DFT results

When an N atom (in N2O; bonded to N and O) of reacted N2O (turned into CH3N2O (with CH3 from the slab, on Si)) on α-cristobalite SiO2(101) surface with 2.4 OSi(CH3)3 and 2.4 OH groups per nm² (surface coverage 0.61 nm⁻²) is calculated with HSE06 ΔSCF on r2SCAN+rVV10 geometries (remark: its lab check passed, but had no case like this; one of several forms of this termination; other products may be lower), the BE(N 1s) relative to E_vac of the surface prior to adsorption (single-line experimental calibration) is 407.02 eV.
When an N atom (bonded to 1 Al at 1.76 Å and 4 Ta at 2.13 to 2.33 Å; 0.7 Å outside the electrode's outer plane) in a stack of amorphous Al2O3 film with TaN(001) top and bottom electrodes is calculated with LAK ΔSCF on r2SCAN geometries (remark: atoms' shifts narrowly missed their lab check; one small model of the interface; the stack has a lower, rebuilt form), the N 1s core-level binding energy referenced to E_F and calibrated against one experimental peak is 397.61 eV and the N 1s chemical shift from the mean binding energy in the electrode interior is -0.35 eV.